DFT results

crystal & space group & case & method & result \\
\hline
C$_{22}$H$_{8}$F$_{8}$ & P$\bar{1}$, No. 2 & V$_\text{F}$ defect, atomic position 2i: 0.49, 0.99, 0.35 & r2SCAN+rVV10 with HSE06 band edges & zero-phonon line (ZPL) for electron capture at q = 0 1.82 eV; E$_{rel}$ (e⁻ capture at q = 0) 0.45 eV; mean phonon energy of the q → q − 1 electron-capture transition with q = 0 118 meV; classical energy barrier to non-radiative electron capture by the defect in charge state 0 1.05 eV; PL peak position for radiative electron capture by the 0 charge state 1.37 eV; full width at half maximum of the emission band at 300 K for electron capture at charge 0 0.55 eV \\
beta-Si3N4 & P63/m & C on N's site & PBE0 & transition level ε(+/0) measured from the VBM 1.50 eV; transition level ε(0/-) measured from the VBM 2.44 eV \\
Sr3Bi2O & Cmcm & (021) surface, ending in O over Sr & r2SCAN+rVV10 & mean in-plane tensile surface stress 0.5 N/m \\
PbSe$_{3}$(10$\bar{1}$) surface & P2$_{1}$/m, No. 11 & Se-terminated, with Se and Pb beneath, from the bulk band edges & hybrid DFT (HSE06) & E$_{vac}$ − E$_{CBM}$ 4.5 eV \\